Q: What does LAK ΔSCF on r2SCAN geometries give for an N atom (bonded to 6 Ti at 2.12 to 2.16 Å; 3.6 Å into the electrode from the electrode's outer plane) in a stack of a-HfO<sub>2</sub> between two TiN(111) contacts (5.2 extra O/nm²) (remark: atoms' shifts narrowly missed their lab check; one small model of the interface; the stack has a lower, rebuilt form)?
A: The core-level N 1s binding energy (from the Fermi level, calibrated to one measured line) is 396.99 eV and the core-level N 1s binding-energy shift (relative to the mean line inside the electrode) is 0.00 eV.

Task: estimate the r2SCAN ΔSCF on r2SCAN+rVV10 geometries result for a surface N atom (bonded to 2 H and Si, and to Ti of the adsorbate; donating 2 H bonds to N; 0.8 Å below the adsorbate-free surface's top heavy atom) beside intact adsorbed Ti(NMe2)4 on a-Si<sub>3</sub>N<sub>4</sub> surface at coverages of 4.3 nm⁻² for NH<sub>2</sub> and 4.3 nm⁻² for NH (coverage 0.86 per nm²) (remark: its lab check passed, but had no case like this; one small patch, and a learned potential made the glass; the surface is metastable, as it has a lower form; partly dissociated, with a bond stretched by over 18%; a bond of the surface opens).
Answer: core-level N 1s binding energy (from the vacuum level of the adsorbate-free surface, calibrated to one measured line) 402.43 eV, core-level N 1s binding-energy shift (relative to the substrate's own line) 1.41 eV, initial-state part of the N 1s shift (relative to the substrate's own line) 1.04 eV and final-state (screening) part of the N 1s shift (relative to the substrate's own line) 0.37 eV

Q: What does HSE06 ΔSCF on r2SCAN+rVV10 geometries give for a surface N atom (bonded to 2 H and Al, and to Al of the adsorbate; donating an H bond to N; level with the adsorbate-free surface's top heavy atom) beside the adsorbed product of the step N-H* + N-AlMe2* → (N)2AlMe* + CH4 (earlier: AlMe3 monomer binds at N-H and loses Me as CH4) on AlN(10-10), with one NH2 on each top Al and one H on each top N (coverage 1.08 per nm²) (remark: its lab check passed, but had no case like this; the product may have lower forms)?
A: The core-level N 1s binding energy (from the vacuum level of the adsorbate-free surface, calibrated to one measured line) is 402.96 eV and the core-level N 1s binding-energy shift (relative to the substrate's own line) is 2.03 eV.

Task: estimate the PBEsol ΔSCF on r2SCAN+rVV10 geometries result for an N atom (in C2H6N; bonded to 2 C, and to Si of the surface) of the adsorbed product of the step HfCp(NMe2)3 → Hf(C5H5)(NMe2)2* + NMe2* on clean Si(100)-p(2×2) with buckled dimers (coverage 0.85 per nm²) (remark: its lab check passed, but had no case like this; the product may have lower forms).
Answer: core-level N 1s binding energy (from the vacuum level of the adsorbate-free surface, calibrated to one measured line) 403.22 eV

Task: estimate the PBEsol ΔSCF on r2SCAN+rVV10 geometries result for an N atom (in C4H12N2Zr; bonded to 2 C and Zr; accepting an H bond from O; one of 2 alike) of the adsorbed product of the step O-H* + O-Zr(NMe2)3* → (O)2Zr(NMe2)2* + HNMe2 (earlier: Zr(NMe2)4 binds at O-H and loses NMe2 as HNMe2) on α-Al<sub>2</sub>O<sub>3</sub> (0001) (hydroxylated, bridging OH: 15.3 nm⁻²) (coverage 0.73 per nm²) (remark: its lab check passed, but had no case like this; the product may have lower forms).
Answer: core-level N 1s binding energy (from the vacuum level of the adsorbate-free surface, calibrated to one measured line) 401.77 eV

Task: estimate the r2SCAN ΔSCF on r2SCAN+rVV10 geometries result for an N atom (in C7H11NZr; bonded to 2 C and Zr; accepting an H bond from O) of the adsorbed product of the step O-Zr(C5H5)(NMe2)2* + H → O-Zr(C5H5)(NMe2)* + HNMe2 (earlier: ZrCp(NMe2)3 binds at O-H and loses NMe2 as HNMe2) on α-cristobalite SiO<sub>2</sub>(101) slab with single (Q3) silanols at a coverage of 4.9 nm⁻² (coverage 0.61 per nm²) (remark: its lab check passed, but had no case like this; the product may have lower forms).
Answer: core-level N 1s binding energy (from the vacuum level of the adsorbate-free surface, calibrated to one measured line) 402.91 eV

Q: What does PBEsol ΔSCF on r2SCAN+rVV10 geometries give for an N atom (bonded to 2 C and Ta; one of 2 alike) of intact adsorbed Ta(NMe2)5 on clean Ru(0001) surface (coverage 0.99 per nm²) (remark: its lab check passed, but had no case like this; at best metastable, as a reacted form is lower; the hole is probably overscreened in this small cell; a charge-transfer final state, so the main line may lie higher)?
A: The core-level N 1s binding energy (from the Fermi level, calibrated to one measured line) is 397.99 eV.

Q: What does r2SCAN ΔSCF on r2SCAN+rVV10 geometries give for a surface N atom (bonded to H and 2 Hf, and to Si of the adsorbate; level with the adsorbate-free surface's top heavy atom) beside the adsorbed product of the step N-H* + SiMe3(NMe2) → N-SiMe3* + HNMe2 on aminated monoclinic HfO<sub>2</sub>(001) slab with 3.8 NH<sub>2</sub> and 3.8 OH per nm², both in bridge sites (coverage 0.95 per nm²) (remark: its lab check passed, but had no case like this; the surface is metastable, as it has a lower form; the product may have lower forms)?
A: The core-level N 1s binding energy (from the vacuum level of the adsorbate-free surface, calibrated to one measured line) is 401.31 eV.

Task: estimate the RPBE ΔSCF on r2SCAN+rVV10 geometries result for an N atom (in NH2; bonded to 2 H, and to 2 Ir of the surface) of the adsorbed product of the step NH3 → NH2* + H* (NH3 dissociates at a bond to H) on clean Ir(111) surface (coverage 0.98 per nm²) (remark: the product may have lower forms).
Answer: core-level N 1s binding energy (from the Fermi level, calibrated to one measured line) 398.47 eV

Q: What does PBEsol ΔSCF on r2SCAN+rVV10 geometries give for an N atom (in C8H21N2Si; bonded to H, C and Si, and to Ti of the surface; one of 2 alike) of reacted SiH2(NHtBu)2 (split into C8H21N2Si (on Si and Ti) and H (on Si)) on bare (001) surface of C54-TiSi<sub>2</sub> (coverage 0.64 per nm²) (remark: its lab check passed, but had no case like this; the thin slab distorts; the surface is metastable, as it has a lower form; other products may be lower)?
A: The core-level N 1s binding energy (from the Fermi level, calibrated to one measured line) is 399.17 eV.

Q: What does RPBE ΔSCF on r2SCAN+rVV10 geometries give for an N atom (in C8H24N4Ta; bonded to 2 C and Ta, and to Mo of the surface) of reacted Ta(NMe2)5 (split into C8H24N4Ta (on Mo and O) and C2H6N (on Mo)) on O-covered Mo(110) (0.50 ML, threefold sites, 2×1) (coverage 0.89 per nm²) (remark: its lab check passed, but had no case like this; other products may be lower)?
A: The core-level N 1s binding energy (from the Fermi level, calibrated to one measured line) is 398.69 eV.